Calculated properties

According to r2SCAN meta-GGA, C9 La7 Os4 in #12 has a surface energy of the most stable facet and termination of 1.00 J m-2 and a work function Φ for the most stable facet and termination of 2.91 eV. At the HSE06 hybrid DFT level, Li1 P3 Si2 in #9 shows a calculated band gap Eg of 1.46 eV. At the the study of doping limits (r2SCAN+rVV10, against HSE06's band edges) level, Ge4As2Te7 in R-3m shows a p-type dopability limit above the valence band edge of -0.18 eV. According to r2SCAN meta-GGA, Ba1 Li1 P1 (10-10) in #194 has an adsorption energy of intact CH₄ (r²SCAN) of -0.15 eV.